Calculated properties

1. Ir2NiMg8 [C2/m, #12]: DFT-r2SCAN ωp 4.79 eV, vF,rms 5.78 ×10⁵ m/s, resistivity–mean free path product (ρλ) 13.8 ×10⁻¹⁶ Ω m², ωp,min 4.35 eV, maximum plasma energy ħω_p 5.01 eV, best-axis ρλ 13.0 ×10⁻¹⁶ Ω m²